Computed values

At the LDA level, LiPt₄Au₂Cd (Pmmm) shows a unit cell dimension a of 2.774 Å, a unit-cell edge length b of 5.510 Å, a lattice parameter c of 8.028 Å, a calculated density of 17.51 g/cm^3 and a mean nearest-neighbour distance of 2.723 Å. According to GW (G₀W₀@PBE), AlNbO₄ (P4̄m2) has a theoretical lowest direct bandgap of 3.549 eV. According to SCAN, Mg₂Co₃Pt₃C₂ (P4̄m2) (remark: doubtful: it includes the strain energy of another functional's geometry) has a heat of formation of -0.15 eV atom⁻¹. At the PBE0@PBE level, CdZnW₂O₈ (P2) (biaxially strained by -3% in the (001) plane) shows a theoretical energy gap of 5.34 eV. According to PBE+D3(BJ), GeSc₂Se₂Te₂ (R3̄m) (under an applied pressure of 2 GPa) has an average volume per atom of 25.5 Å³/atom. At the GW (G₀W₀@PBE) level, MoCrS₄ (P6̄m2) (biaxially strained by +1.2% in the (0001) plane) shows a theoretical energy gap of 0.73 eV. At the LDA+U level, FeTaO₄ (Cmmm) (remark: not the ground state; doubtful: it includes the strain energy of another functional's geometry) shows an energy per atom referenced to the P21/c structure of -4.45 meV atom⁻¹. At the PBEsol level, Pb₂AsTaO₆ (Amm2) (uniaxial strain ε = +1% along [001]) shows an average volume per atom of 14.7 Å³/atom. According to r²SCAN, Sc₂InGaO₆ (P6̄m2) (remark: doubtful) has a hole effective mass (harmonic mean over directions) of 1.219 mₑ. According to r2SCAN+rVV10+SOC, Se (P3₁21) (under an applied pressure of 1.5 GPa) has a lowest zone-centre optic mode frequency (negative when imaginary) of 123.9 cm-1. According to PBE, GeSi₂O₆ (C222) (uniaxial strain ε = +1% along [010]) (remark: doubtful) has a hole effective mass (harmonic mean over directions) of 2.828 mₑ. At the HSE06 level, CePbAl₂O₆ (R32) (biaxially strained by -2.4% in the (0001) plane) shows a theoretical lowest direct bandgap of 1.215 eV. According to PBEsol, NbWAsP₃ (Cm) (under an applied pressure of 16 GPa) has a unit cell dimension a of 8.618 Å, a unit-cell edge length b of 3.106 Å, a lattice parameter c of 7.388 Å, a calculated density of 8.569 g/cm^3, a mean nearest-neighbour distance of 2.379 Å and a shortest W nearest-neighbour distance of 2.423 Å. According to rev-vdW-DF2, Cu2SeBr2 (Pmmm) (at 2 GPa) has a density of states N(E) averaged over approximately E_F ± 0.2 eV of 0.797 states/eV per atom. According to PBEsol, Zn₂AsI (P6̄m2) (under an applied pressure of 1 GPa) has a density of states at the Fermi energy of 0.203 states/eV per atom and an average electron speed at the Fermi level of 6.039 10⁵ m/s. According to LDA, Fe (Fm3̄m) (remark: doubtful) has a B_0 of 351 GPa. Experiment gives Fe (α, Im-3m) a bulk modulus of 170 GPa. According to GFN1-xTB (tight binding), fcc Ir (Fm-3m) has a B_0 of 211 GPa. In experiments on it, the bulk modulus is 358 GPa (298 K). According to LAK, ordered Ta₀.₅Nb₀.₅Se₄ (P422) has an average volume per atom of 23.8 Å³/atom. At the MACE-MPA-0 (machine-learned potential) level, YbNbO₄ (Cmmm) (remark: without LO-TO splitting) shows a highest optical phonon frequency at Γ of 659 cm-1. At the vdW-DF-C09 level, TiSi₆C₇ (R3m) shows a theoretical lowest direct bandgap of 1.403 eV. At the PBE level, SrCaTi2O6 (P4/mmm) shows a heat of formation of -3.13 eV atom⁻¹. According to HSE06, ordered AlP₀.₅Sb₀.₅ (P4̄m2) (uniaxial strain ∥ [100]: +2.4%, transverse dimensions constant) has a theoretical energy gap of 1.09 eV. According to PBE+D3(BJ), NbMo₃Se₈ (Pmm2) (uniaxial strain ε = +3% along [001]) has an E_strained − E_unstrained of 8.561 meV atom⁻¹ and a uniaxial stress σ (positive in tension) of 4.645 GPa. According to HSEsol, La2Cl3I3 (Amm2) (-0.75% uniaxial strain along [100]) has a theoretical lowest direct bandgap of 2.691 eV.